First-principles data

[r2SCAN+SOC] YbZnSn (P6_3mc, no. 186), (10-10) face, 11.9 Å film (remark: doubtful): work function φ = 4.6 eV
[vdW-DF3-opt2] La5Y3S8 (R-3m, no. 166), point defect Ba_La (site 1 of 3), 1 in 10: substitution energy E_sub = 0.8 eV
[r2SCAN meta-GGA] Mg2Hg8S2Te7Se (Pm, no. 6): density = 6.875 g/cm³, mean nearest-neighbour distance = 2.714 angstrom, lattice parameter along the a axis = 7.809 angstrom, unit-cell edge length b = 4.525 angstrom, unit cell dimension c = 18.56 angstrom, β (conventional cell) = 97.90 °
[PET-OMat-S (machine-learned potential)] Sc2GeN (P6_3/mmc, no. 194): cell volume per atom = 16 Å³ per atom
[r2SCAN meta-GGA] Ba5V5O14 (P-3m1, no. 164), point defect Rh_V (site 1 of 3), 1 in 5: density of electronic states g(E) within roughly 0.4 eV on either side of the Fermi level = 0.222 states/eV per atom, spin polarisation in the vicinity of the Fermi level = 96.45 %, net magnetic moment of the simulation cell (spin only) = 5 Bohr magnetons, largest atomic spin magnetic moment = 1.671 Bohr magnetons
[PET-OMat-S (machine-learned potential)] Nb4Ru4C3N (I4mm): cell volume per atom = 12 Å³ per atom
[MS0] BeAg2SnSe4 (I-42m, no. 121): E_f = -0.3 eV/atom
[r2SCAN meta-GGA] Li3ScBi2 (C2/m) (remark: doubtful: the average over energy may be far from the value at the Fermi level itself, and can even change the other way): density of electronic states g(E) within roughly 0.4 eV on either side of the Fermi level = 0.200 states/eV per atom
[DFT-LDA] HfTiMoCu (P4mm, no. 99), (110) face, 9.1 Å film: work function φ = 4.6 eV
[PBEsol+DMFT] CoBiAsO5 (P-1, no. 2), neutral point defect V_O (site 1 of 5), 32-atom cell: maximum long-time d-shell magnetic moment in the paramagnetic phase = 2.878 Bohr magnetons, largest instantaneous d-shell magnetic moment = 2.901 Bohr magnetons
[r2SCAN meta-GGA] La10Ge3As3 (P31m, no. 157): lattice parameter along the a axis = 9.079 angstrom, unit cell dimension c = 6.660 angstrom
[PET-OMat-S (machine-learned potential)] Hf4MoC3N2 (R-3m, no. 166), neutral point defect V_C (next to 3 Hf and 3 Mo), 30-atom cell, from the pure elements: energy of formation = 0.7 eV
[TASK] Ca2MgTe2S (Immm, no. 71): lowest photon energy hν with α ≥ 10 μm⁻¹ = 4.416 eV, reflectivity at 589 nm = 15.05 %, n at 589 nm = 2.268, extinction coefficient k at 589 nm = 0.000, n at 193 nm = 2.475, extinction coefficient k at 193 nm = 1.724
[HISS] RaAs2O6 (P-31m, no. 162), neutral point defect V_O, 27-atom cell: theoretical maximum bandgap in the neighbourhood of the Fermi energy = 3.054 eV, theoretical E_LUMO − E_HOMO = 3.054 eV
[SevenNet-l3i5 (machine-learned potential)] Ni2PtAg5 (Cmmm): polycrystalline transverse sound velocity = 1.917 km s⁻¹, θ_D^el = 255.7 K
[r2SCAN+rVV10] HfTiCu (P4/nmm, no. 129), (110) face, 10.8 Å film: theoretical band gap = 0.0 eV
[HSEsol] SrMn2F6 (C2/m, no. 12), (010) face, 8.1 Å film (remark: not the ground state): largest atomic spin magnetic moment = 4.430 Bohr magnetons
[BLYP] calcium titanate-type MgAl2O4, point defect C_O (next to 3 Al), 2.5% C: net magnetic moment of the simulation cell (spin only) = 2 Bohr magnetons, largest atomic spin magnetic moment = 1.107 Bohr magnetons
[DFT (PBEsol)] kotulskite (PdTe) (P63/mmc), (10-10) surface, 10.8 Å film: density of electronic states g(E) within roughly 0.2 eV on either side of the Fermi level = 0.472 states/eV per atom
[HISS] Ca3Pd2As4 (C2/m) (remark: doubtful): density of electronic states g(E) within roughly 0.4 eV on either side of the Fermi level = 0.255 states/eV per atom
[PBEsol+DMFT] Co3Si (P6_3/mmc, no. 194): maximum long-time d-shell magnetic moment in the paramagnetic phase = 0.272 Bohr magnetons, largest instantaneous d-shell magnetic moment = 1.435 Bohr magnetons
[r2SCAN meta-GGA] Mn5Ni (P-62m, no. 189), point defect Al_Ni, 25% Al: lattice parameter along the a axis = 4.277 angstrom, unit cell dimension c = 3.981 angstrom, average nearest-neighbor distance at the 12-coordinate dopant site = 2.526 angstrom, ΔV_atom/V_atom = 1.488 %
[DD-RSH-CAM] Cu2ZnSnO4 (C2/m, no. 12), neutral point defect V_Zn, 32-atom cell: theoretical E_LUMO − E_HOMO = 0.987 eV, net magnetic moment of the simulation cell (spin only) = 2 Bohr magnetons, largest atomic spin magnetic moment = 0.656 Bohr magnetons
[DFT (PBEsol)] AlB2-type CrB2, point defect Ga_Cr, 1 in 8: density of electronic states g(E) within roughly 0.4 eV on either side of the Fermi level = 0.606 states/eV per atom, spin polarisation in the vicinity of the Fermi level = 40.21 %, net magnetic moment of the simulation cell (spin only) = 7.889 Bohr magnetons, largest atomic spin magnetic moment = 1.189 Bohr magnetons
[DFT-LDA] BiIn2SbTe6, neutral point defect V_Te (site 1 of 6) in a sheet, 20-atom cell: theoretical maximum bandgap in the neighbourhood of the Fermi energy = 0.581 eV, theoretical E_LUMO − E_HOMO = 0.581 eV
[r2SCAN meta-GGA] Li2B2S5 (Cmcm, no. 63), point defect Si_B, 1 in 8: substitution energy E_sub = 0.5 eV
[DFT (PBEsol)] Cs2CaSe2 (C2/c, no. 15), neutral point defect V_Ca, 30-atom cell (remark: doubtful: the moment doesn't fit the electron count, so bands are partly filled on this k-mesh): net magnetic moment of the simulation cell (spin only) = 1.417 Bohr magnetons, largest atomic spin magnetic moment = 0.213 Bohr magnetons
[r2SCAN+D3(BJ)] Hf2PtS2Se4 (Cm): cell volume per atom = 23 Å³ per atom
[DFT-LDA] YIr4Ga6 (I-42m, no. 121): density of electronic states g(E) within roughly 0.4 eV on either side of the Fermi level = 0.521 states/eV per atom
[BEEF-vdW] Ba4CaAl5Sn (P-6m2, no. 187), neutral point defect Ba_i, 33-atom cell: density of electronic states g(E) within roughly 0.4 eV on either side of the Fermi level = 0.400 states/eV per atom
[HSE06 hybrid DFT] InAlPSb (P21/m): theoretical band gap = 0.0 eV
[SCAN+rVV10] Ca3Bi2Sb (P63/mcm), (10-10) surface, 7.2 Å film (remark: doubtful: it includes the strain energy of another functional's geometry): specific surface energy = 0.7 J/m^2